Crystal	Symmetry	Functional	Remark	Result
C$_{10}$H$_{5}$F$_{4}$MnO$_{2}$	P$\bar{1}$, #2	r2SCAN+rVV10	-	elastic constant (C44) 9.0 GPa; elastic constant (C55) 2.8 GPa; elastic constant (C66) 3.8 GPa; elastic constant (C14) -1.6 GPa; elastic constant (C15) -0.9 GPa; elastic constant (C16) -0.6 GPa
FeMnY$_{2}$Ge$_{2}$C	Cm, #8	r2SCAN	-	elastic constant (C11) 195 GPa; elastic constant (C12) 50.6 GPa; elastic constant (C13) 31.2 GPa; elastic constant (C22) 187 GPa; elastic constant (C23) 92.4 GPa; elastic constant (C33) 159 GPa
Cu12ZnGa3	P4/mmm	r2SCAN	-	elastic constant (C11) 174 GPa; elastic constant (C12) 130 GPa; elastic constant (C13) 141 GPa; elastic constant (C33) 169 GPa; elastic constant (C44) 84.8 GPa; elastic constant (C66) 79.9 GPa
Cu$_{2}$CoSc$_{4}$	Cmmm, #65	r2SCAN	-	elastic constant (C11) 155 GPa; elastic constant (C12) 45.4 GPa; elastic constant (C13) 44.1 GPa; elastic constant (C22) 129 GPa; elastic constant (C23) 65.2 GPa; elastic constant (C33) 131 GPa
CsRbMgF4	I4mm	r2SCAN	-	elastic constant (C11) 79.5 GPa; elastic constant (C12) 32.4 GPa; elastic constant (C13) 21.2 GPa; elastic constant (C33) 52.7 GPa; elastic constant (C44) 9.8 GPa; elastic constant (C66) 38.9 GPa
ZnNi$_{2}$Ge$_{2}$	P$\bar{3}$m1, #164	r2SCAN	-	elastic constant (C11) 196 GPa; elastic constant (C12) 91.5 GPa; elastic constant (C13) 93.2 GPa; elastic constant (C33) 321 GPa; elastic constant (C44) 49.3 GPa; elastic constant (C14) 0.8 GPa
ZnBaSe$_{2}$	Pnma, #62	r2SCAN+rVV10	-	elastic constant (C44) 23.4 GPa; elastic constant (C55) 17.9 GPa; elastic constant (C66) 22.1 GPa
Rh$_{4}$Ge$_{3}$P	Pm, #6	r2SCAN	-	elastic constant (C46) 1.5 GPa
MnRbSe$_{2}$	I$\bar{4}$m2, #119	r2SCAN+rVV10	-	elastic constant (C11) 52.2 GPa; elastic constant (C12) 15.1 GPa; elastic constant (C13) 28.8 GPa; elastic constant (C33) 45.9 GPa; elastic constant (C44) 21.8 GPa; elastic constant (C66) 12.3 GPa
ZrZnTe$_{2}$	Amm2, #38	r2SCAN	-	elastic constant (C11) 118 GPa; elastic constant (C12) 47.5 GPa; elastic constant (C13) 54.1 GPa; elastic constant (C22) 130 GPa; elastic constant (C23) 48.4 GPa; elastic constant (C33) 53.2 GPa
K2AuAsS4	P21/m	r2SCAN+rVV10	-	elastic constant (C44) 9.6 GPa; elastic constant (C55) 9.3 GPa; elastic constant (C66) 3.9 GPa; elastic constant (C15) -0.2 GPa; elastic constant (C25) 2.0 GPa; elastic constant (C35) 10.5 GPa
NiCoSc$_{4}$	C2/c, #15	r2SCAN	elastically unstable	elastic constant (C46) -3.0 GPa